DFT results

crystal  symmetry  case  theory  remark  log10 of the equilibrium pairing constant (the pairs' concentration over the product of the lone atoms', all per host atom, in dilute solution at 100 °C)  log10 of the equilibrium pairing constant (the pairs' concentration over the product of the lone atoms', all per host atom, in dilute solution at 400 °C)
Cu  Fm-3m, cubic  substitutional In-Rh pair (both on Cu sites), 108-atom host supercell  r2SCAN  not checked against measurements; only an order of magnitude, with no vibrational entropy  3.0  2.3